{"formula": "AlLa5Mg4", "sg": "P4/mmm, #123", "case": "neutral aluminum on the magnesium site (AlMg) (14-fold site), 40-atom supercell, elemental reference states", "xc": "GGA-PBEsol", "defect formation enthalpy ΔH_f [eV]": -0.52}